formula & symmetry & system & theory & remark & result \\
\hline
ScCoAlGa & Cmc21 & - & PET-OMat-S (machine-learned potential) & without LO-TO splitting & top zone-centre optical mode 322 cm^-1 \\
ZrTa2SnSe8 & P2/m & +1% uniaxial strain along [010] & hybrid DFT (HSE06) & - & theoretical band gap 0.00 eV \\
ordered Zr0.25Hf0.75Se2 & R-3m & - & rev-vdW-DF2 & - & formation energy per atom -1.34 eV atom⁻¹ \\
Pb2CSn & Ama2 & +0.5% biaxial strain in the (001) plane & DFT (PBEsol) & - & mean atomic volume 25.3 A^3/atom \\
LuZnSn & P63/mmc & - & DFT (PBEsol) & - & density 9.628 g/cm3; mean nearest-neighbor separation 2.815 Å; unit-cell edge length a 4.588 Å; lattice parameter c 6.795 Å; average Lu-site bond length (14 nearest neighbors) 3.182 Å \\
Fe3Co4Si & P4/mmm & - & DFT (r2SCAN) & - & unit-cell edge length a 3.987 Å; lattice parameter c 5.638 Å; density 7.994 g/cm3; mean nearest-neighbor separation 2.439 Å \\
Sc6In2N & Fm-3m & - & DFT (r2SCAN) & - & mean atomic volume 20.3 A^3/atom \\
alpha-yttrium pyrosilicate & - & +0.5% uniaxial strain along [001] & PET-OMAD-S (machine-learned potential) & - & strain-induced change in total energy 0.125 meV per atom; tension-positive uniaxial stress 0.694 GPa \\
CaMgGa2Al & I-4m2 & - & rSCAN & doubtful: it includes the strain energy of another functional's geometry & formation energy per atom -0.41 eV atom⁻¹ \\
CoB4O7 & Cmcm & spins alternating (001) planes & r2SCANh & - & theoretical minimum direct band gap 3.962 eV; largest single-site spin moment (m_max) 2.746 μ_B \\
SrCuSBr & P4/nmm & - & hybrid DFT (HSE06) & - & mean atomic volume 23.6 A^3/atom \\
double perovskite LiLa2TaO6 & - & +2.4% shear strain between [100] and [010] & DD-RSH-CAM & - & theoretical minimum direct band gap 6.968 eV \\
Cs2FeBrF6 & I4/mmm & spins alternating (001) planes & mTASK & - & net magnetization 0.00 μ_B/atom \\
AuCu2GeTe4 & I-42m & - & DFT (PBEsol) & - & formation energy per atom -0.05 eV atom⁻¹ \\
CoNiAl & P3m1 & - & DFT (PBEsol) & - & elastic stiffness c13 94.01 GPa; elastic stiffness c33 320.3 GPa; elastic stiffness c44 75.10 GPa; largest single-site spin moment (m_max) 1.751 μ_B; isotropic Poisson ratio (VRH) 0.298; polycrystalline longitudinal elastic wave velocity vl 6.219 km/s \\
La2Ti2O5Se2 & I4/mmm & - & MACE-MPA-0+D3(BJ) (machine-learned potential) & - & elastic stiffness c44 40.12 GPa; isotropic Poisson ratio (VRH) 0.301; polycrystalline longitudinal elastic wave velocity vl 5.863 km/s; isotropic aggregate VS 3.126 km/s; θD from the mean sound velocity 407.1 K \\
In3AlN2As2 & Pm & - & DFT (r2SCAN) & - & density 5.139 g/cm3; mean nearest-neighbor separation 2.174 Å; unit-cell edge length a 6.317 Å; b 3.781 Å; lattice parameter c 7.529 Å; lattice parameter β (conventional cell) 99.21 ° \\
Ca2CoCuO4 & Immm & Immm order with 50% unlike pairs & r2SCAN+rVV10 & doubtful: it includes the strain energy of another functional's geometry & formation energy per atom -2.02 eV atom⁻¹ \\
Y3AlN & Pm-3m & - & DFT (PBEsol) & - & mean atomic volume 21.0 A^3/atom \\
ScGaAl2N4 & C2/m & - & hybrid DFT (HSE06) & - & theoretical minimum direct band gap 3.411 eV; hole effective mass mh* harmonically averaged over directions 0.517 m_0 \\
MnCo2Ga3 & P4/mmm & - & DFT (PBEsol) & - & net magnetization 0.39 μ_B/atom \\
ordered Cd0.25Hg0.75S & P-43m & -1.5% biaxial strain in the (110) plane & TM & - & strain-induced change in total energy 1.744 meV per atom; average in-plane normal stress (+ tensile, − compressive) -0.617 GPa \\
Mo3Pt2NiSi3 & P3m1 & - & LAK & doubtful: it includes the strain energy of another functional's geometry & formation energy per atom 0.08 eV atom⁻¹ \\
La2ZnSi & P4/mmm & - & DFT-LDA & - & mean Fermi speed 3.261 10⁵ m/s \\